Calculated properties

With HISS, we obtain for the (C_O–V_O) defect complex in monoclinic Ga2O3 (3-fold Ga-coordinated O site (mean distance 1.91 Å) and 4-fold Ga-coordinated O site (mean distance 2.01 Å), total magnetic moment 0 μB for q = +2 and 1 μB for q = +1, metastable configuration for q = +2) (remark: one charge is never the lowest (negative U)) a mass-weighted lattice relaxation ΔQ between the +2 and +1 charge states of 1.95 amu^½ Å and a largest atomic displacement between the +2 and +1 charge states of 0.11 Å.

With r2SCAN ΔSCF on r2SCAN+rVV10 geometries, we obtain for an Al atom (in CH3Al; bonded to C, and to N of the surface) of the adsorbed product of the step AlMe2* → AlMe* + Me* (earlier: AlMe3 monomer dissociates at its bond to Me) on clean TiN(100) surface (areal coverage of 0.86 per square nanometer) (remark: its lab check passed, but had no case like this; the program warned about the relaxation's electronic state; its calibration, in a metal, may not carry over; the product may have lower forms) an Al 2p3/2 BE (vs. EF, one-point calibration to experiment) of 72.29 eV.

Calculations on the complexation equilibrium [Fe(CN)(H2O)5]²⁺ + CN⁻ ⇌ [Fe(CN)2(H2O)4]⁺ + H2O in water (ligand, in any protonation state: cyanide) with r2SCAN-D4/SMD//B3LYP-D4 with no outer waters (remark: the same calculation in ωB97M-V/SMD missed its lab check; the method's mean absolute error on like measurements is 10.1 log units) yield a decadic logarithm of the complexation constant at 25 °C of 14.9.

With RPBE + harmonic transition-state theory on rescaled r2SCAN geometries and vibrations, we obtain for F_i diffusion in VC (#225) (ground state F on a C site with the C atom pushed out, 1 bar F2, dilute limit, no compound formation) (remark: not checked against measurements; run without spin, though r2SCAN would give the crystal moments; the small cell strains the saddle, raising its energy; a lower path may have been missed) a log₁₀[Φ/(atoms m⁻¹ s⁻¹)] at 100 °C of -31.8, a log₁₀[Φ/(atoms m⁻¹ s⁻¹)] at 400 °C of -9.0 and a log₁₀[Φ/(atoms m⁻¹ s⁻¹)] at 800 °C of 1.6.

Calculations on an O atom (bonded to 4 In; 3.43 Å from the defect) at an O vacancy with one H 3.8 Å away (charge -1; as H on metal; the missing O was bonded to 3 In; the metals nearest to the vacant site are In at 1.8 Å, In at 1.9 Å, In at 2.2 Å, In at 3.5 Å and In at 3.5 Å) in am-In2O3 with r2SCAN (remark: such values missed their lab check; a learned potential made the glass; it may ionize in a larger cell; metals trap two of the electrons, and in HSE06 such forms are almost never as stable as charge +1) yield a ¹⁷O quadrupolar coupling constant C_Q of 1.98 MHz and an asymmetry parameter η of the electric field gradient tensor of 0.87.

Calculations on an O atom (bonded to 3 Ga; 2.47 Å from the defect) at an O vacancy holding one H (charge +1; as H on metal; the missing O was bonded to 3 Ga; nearest metals Ga at 1.6 Å, Ga at 2.2 Å, Ga at 2.7 Å, Zn at 3.2 Å and Ga at 3.5 Å) in a-Ga-Zn-O (cation ratio Ga:Zn = 2:1) with LAK on r2SCAN geometries (remark: such values missed their lab check; a learned potential made the glass) yield a ¹⁷O quadrupolar coupling constant C_Q of 4.87 MHz.

With a mean-field microkinetic model on r2SCAN+rVV10//rev-vdW-DF2 (worse than guessing on published processes), we obtain for two-step (AB) thermal ALD of Co on single-crystal Co(0001), A = Co(CO)3(NO), B = (CH3)2NNH2 (doses: 10 Pa for 2 s then 100 Pa for 10 s, with 5 s purges) (remark: this model missed its lab check; the model has no sink for the precursor's carbon, so any that stays limits growth; self-limited growth, with solid Co3O4 favoured) a net Co gain per ALD cycle at a substrate temperature of 200 °C of 17 atoms/nm².

Calculations on sulfur trapped by the aluminum vacancy in TiAl3 (#139) (lowest-energy Al site, S coordinated by 4 Ti and 8 Al) with r2SCAN (remark: rough, from a coarse k-mesh) yield a relaxation volume ΔV_rel of -3.4 Å3.

Calculations on the band of the scissor of NH2 bonded to Hf and Si (2 modes per cell) at the reacting site after the step N-H* + N-Hf(NH2)3* → (N)2Hf(NH2)2* + NH3 (earlier: HfCl4 binds at N-H and loses Cl as HCl, then NH3 replaces the grafted group's Cl with NH2, releasing HCl (three times)) on β-Si3N4(0001) surface terminated with 6.0 NH2 and 6.0 NH per nm² (1.5 nm² supercell) with PBEsol (remark: not checked against measurements; the product may have lower forms) yield an IR band intensity per simulation cell (electric field along the surface normal) of 6.7 km/mol.

Calculations on a Zn atom (neighbours O at 1.91, 1.95 and 2.02 Å; H at 1.78 Å; nearest metal Zn at 2.95 Å; 1.78 Å from the defect) at an O vacancy holding two H (charge 0; as two H on metals; the missing O was bonded to 4 Zn; nearest metals Zn at 1.6 Å, Zn at 2.1 Å, Zn at 2.1 Å, Zn at 2.7 Å and Zn at 3.5 Å) in a-Ga-Zn-O (cation ratio Ga:Zn = 1:5) with HSE06 on r2SCAN geometries (remark: such values missed their lab check; a learned potential made the glass; includes a lasting rearrangement of the glass) yield a ⁶⁷Zn C_Q of -18.7 MHz and an asymmetry parameter η of the electric field gradient tensor of 0.55.

Calculations on the (Si_C–Si_C) defect complex in 4H-SiC (4H, q = +2, Cs symmetry) with r2SCAN yield an interatomic distance d_Si–Si from the defect Si, averaged over 3 adjacent Si atoms of 2.180 Å and a net integrated spin magnetization of 0 Bohr magnetons.

With ωB97M-V/SMD//B3LYP-D4, we obtain for the aqueous cleavage of the Si-Si bond of SiH-Si at a corner of a ten-atom cage cut from silicon and capped with H, as on a (111) face (a cluster model of silicon) by acid hydrolysis with H3O⁺ (explicit solvation by 3 extra waters, 1 molar etchant, direct channel, not via an adduct) (remark: this method missed its lab check; probably too high, as the hydronium must stay beside the bond) a gas-phase electronic energy term in the Gibbs free energy barrier ΔG‡ at 25 °C of 166.7 kJ/mol, a contribution of implicit solvation to the free energy of activation at 25 °C of -19.2 kJ/mol, a contribution of the zero-point energy change to the free energy of activation at 25 °C of -8.4 kJ/mol, a thermal enthalpy term in the activation free energy at 25 °C of -0.3 kJ/mol and a −TΔS‡ at 25 °C of 55.4 kJ/mol.

With r2SCAN, we obtain for Na-doped ZnSe (F-43m, 6.25% of Zn sites substituted, 1.4×10²¹ cm⁻³) (periodic dopants in charge state q = 0, undoped lattice parameters from r2SCAN) (remark: not checked against measurements) a Δ(EV − EF) due to SOC for the undoped host with rigid bands at the same hole concentration p of 0.102 eV.

With PBEsol, we obtain for Pd5 cluster on Ag(111) (adsorption only, no surface reaction) (remark: the same calculation in r2SCAN+rVV10 missed its lab check; rests on an intact structure that is metastable against reacting with the surface) a heaped or upright minus flat-lying energy difference of 0.77 eV.

Calculations on a Ga atom (bonded to 5 O; to 4 O without the defect; 3.86 Å from the defect) at an O vacancy holding one H (charge +1; as H on metal; the missing O was bonded to 3 Ga; nearest metals Ga at 1.7 Å, Ga at 1.9 Å, Ga at 2.2 Å, In at 3.2 Å and Ga at 3.7 Å) in a-In-Ga-O (cation ratio In:Ga = 1:2) with r2SCAN (remark: not checked against measurements; a learned potential made the glass; includes a lasting rearrangement of the glass; without the cell's charged background, about 0.2 eV higher per unit of positive charge; with the core hole its sign may differ) yield an initial-state chemical shift of the Ga 1s binding energy from its mean in the defect-free film of 0.47 eV and a change in the atom's initial-state Ga 1s binding energy on introducing the defect of -0.04 eV.

With transition-state theory with Eckart tunneling on PW6B95-D3(BJ)//ωB97X-D3(BJ), we obtain for the gas-phase reaction between WF6 and SiHCl yielding the insertion product W(SiHClF)F5 (remark: the same calculation in ωB97M-V missed its lab check on rates; may be far slower at low pressure) a log10 of the high-pressure-limit rate constant (cm³ molecule⁻¹ s⁻¹) at 100 °C of -16.3, a log10 of the high-pressure-limit rate constant (cm³ molecule⁻¹ s⁻¹) at 200 °C of -15.7, a log10 of the high-pressure-limit rate constant (cm³ molecule⁻¹ s⁻¹) at 300 °C of -15.3 and a log10 of the high-pressure-limit rate constant (cm³ molecule⁻¹ s⁻¹) at 400 °C of -15.0.

Calculations on one adsorbed Ge atom on an Cu(100) substrate with transition-state theory on PBEsol with r2SCAN+rVV10's prefactor (remark: the same calculation in r2SCAN+rVV10 missed its lab check on barriers) yield an adatom hop rate per path along the easy diffusion direction at 25 °C of 2.0 s⁻¹, an adatom hop rate per path along the easy diffusion direction at 100 °C of 600 s⁻¹, an adatom hop rate per path along the easy diffusion direction at 250 °C of 390000 s⁻¹ and an adatom hop rate per path along the easy diffusion direction at 400 °C of 1.4e+07 s⁻¹.

Calculations on the gas-phase reaction MoCp2 + Si(OH)(OSiH3)3 → MoH(OSi(OSiH3)3)Cp2 (second reactant: a molecular model of a lone silanol; surface modeled: silica) with PW6B95-D3(BJ)//ωB97X-D3(BJ) (remark: not checked against measurements) yield a ΔH of reaction at 298 K of -138.2 kJ/mol.

Calculations on an In atom (bonded to 5 O; 3.76 Å from the defect) at interstitial H (charge -1; as H on metal; nearest metals In at 1.7 Å, In at 2.0 Å, In at 3.0 Å, In at 3.3 Å and In at 3.4 Å) in a-In-Ga-O (cation ratio In:Ga = 3:1) with LAK on r2SCAN geometries (remark: such values missed their lab check, which had only other elements; a learned potential made the glass; usually not the lowest form at this charge) yield a ¹¹⁵In quadrupolar coupling constant C_Q of 201 MHz.

Calculations on the Ga_Ta defect in TiTaN2 (#141) (chemically ordered alloy) with r2SCAN (remark: not checked against measurements) yield a solution energy of Ga relative to bulk Ga and bulk Ta of 2.38 eV.

Calculations on a metal with a share of the trapped electrons at interstitial H (charge -1; with two electrons trapped on metals) in amorphous oxide with a metal composition of In:Ga:Zn = 3:1:2 with r2SCAN ΔSCF (remark: not checked against measurements; a learned potential made the glass; without the cell's charged background, about 0.2 eV higher per unit of positive charge; most sites may ionize in a larger cell; some sites include a lasting rearrangement of the glass; most sites are probably less stable than at charge +1) yield a Ga 2p core-level shift (CLS) averaged over 7 Ga sites and referenced to the mean Ga binding energy in the defect-free film of -0.63 eV, a ΔEB(Ga 2p) relative to the Ga average in the defect-free film (minimum of 7 Ga sites) of -1.02 eV and a Ga 2p chemical shift with respect to the average Ga 2p binding energy in the defect-free film, highest of 7 sites where that atom is gallium of -0.22 eV.

Calculations on the As_i defect in wurtzite BeO (#186) (defect charge of +3) with r2SCAN + T-matrix (remark: not checked against measurements; the defect's scattering is probably a little low; a charged defect's resonance can depend on the cell's size) yield a lowest phonon scattering resonance frequency (sharp or broad) from phase-shift analysis of 4.4 THz.

Calculations on the (Mg_Al–O_N) defect complex in w-AlN (charge +1, spin 1/2, about Cs symmetry, nucleus: Al with 4 N at 1.87 to 1.91 Å, 1.91 Å from the atom with the most spin, mean of 2 alike) with HSE06 (remark: the isotropic part lacks core polarization) yield a ²⁷Al isotropic hyperfine coupling constant of -25.7 MHz and a ²⁷Al dipolar hyperfine coupling b (A∥ = a_iso + 2b) of 0.94 MHz.

Calculations on a perovskite cell of 8 BaTiO3 units with co-substitution of 2 Ba by Sr and 2 Ti by Hf (one special quasirandom structure, relaxed to σ = 0, space group Cm, pseudocubic a ≤ b ≤ c, single-domain, T = 0 K, constant strain) with r2SCAN+rVV10 with PBEsol's Born charges and ε∞ (remark: this method missed its lab check; the cell is polar, so this may be a frozen ferroelectric's response) yield a lowest eigenvalue of ε(0) of 27.7, a principal static dielectric constant ε2 (ε1 ≤ ε2 ≤ ε3) of 50.6 and a static relative permittivity εr (maximum principal value) of 52.8.